Computed values

Interstitial Al in C [Fd-3m] (charge -1, no free-carrier scattering, 1e20 defects/cm³) was studied in PBEsol (partly with r2SCAN force constants) + T-matrix and Boltzmann transport (remark: the same calculation in r2SCAN missed its lab check on dopants that give free carriers; from a small supercell, whose images affect the defect strongly), where its lattice thermal conductivity at 300 K with a boundary scattering length of 20 nm equals 53.4 W m-1 K-1, its lattice thermal conductivity at 300 K with a boundary scattering length of 100 nm equals 117 W m-1 K-1 and its lattice thermal conductivity at 300 K with a boundary scattering length of 1000 nm equals 213 W m-1 K-1. C on O's site in MgO [Fm-3m] (charge +4, C relaxed off the site, like an interstitial beside a vacancy, no free-carrier scattering, 1e20 defects/cm³) was studied in HSE06 (partly with r2SCAN force constants) + T-matrix and Boltzmann transport (remark: the same calculation in r2SCAN missed its lab check on dopants that give free carriers), where its lattice thermal conductivity κL at 300 K in the mass-only approximation for defect scattering equals 54.6 W m-1 K-1. A Sr atom occupying an Al lattice site (SrAl) in wurtzite AlN (defects of charge -1, no scattering by free electrons or holes, mean over crystal directions) was studied in HSE06 (partly with r2SCAN force constants) + T-matrix and Boltzmann transport (remark: the same calculation in r2SCAN missed its lab check on dopants that give free carriers; the defect's scattering is probably a little low), where its lattice thermal conductivity at 300 K for a defect concentration of 1 × 10¹⁷ cm⁻³ equals 337 W m-1 K-1, its lattice component of the thermal conductivity at 300 K with 1 × 10¹⁸ defects per cm³ equals 318 W m-1 K-1, its lattice thermal conductivity at 300 K for a defect concentration of 1 × 10¹⁹ cm⁻³ equals 247 W m-1 K-1, its phononic thermal conductivity at 300 K with 1 × 10²⁰ defects per cubic centimeter equals 115 W m-1 K-1 and its lattice part of the thermal conductivity at 300 K with 1 × 10²¹ defects per cm³ equals 33.0 W m-1 K-1. Within r2SCAN + T-matrix and Boltzmann transport, an Y atom occupying an Al lattice site (YAl) in corundum (Al2O3) (isotropic average, with 1e20 neutral defects per cm³) (remark: this method missed its lab check) is found to have a lattice thermal conductivity at 300 K with a boundary scattering length of 20 nm of 10.8 W m-1 K-1, a lattice thermal conductivity at 300 K with a boundary scattering length of 100 nm of 16.4 W m-1 K-1 and a lattice thermal conductivity at 300 K with a boundary scattering length of 1000 nm of 23.3 W m-1 K-1.